Calculated properties

compound  space group  case  functional  remark  result
VO2  -  (100)-oriented film, thickness: approx. 9 Å  PBE+U  -  density of states within about 0.2 eV of the Fermi level 0.244 states/eV per atom; spin polarisation near the Fermi level 100 %; largest spin moment on one atom 1.452 μB
tetragonal ZrGeSb  P4/nmm, No. 129  (100) face, 7.6 Å thick film  GGA-PBEsol  doubtful  density of states within about 0.2 eV of the Fermi level 0.584 states/eV per atom